crystal	space group	theory	a [Å]	b-axis lattice constant [Å]	unit-cell parameter c [Å]	density ρ [g cm⁻³]	mean nearest-neighbour distance [Å]	mean interatomic distance between gold and its 9 nearest neighbouring atoms [Å]
orthorhombic Au$_{3}$InSb	Pmmn	DFT-r2SCAN	3.930	5.638	9.676	12.82	2.808	2.931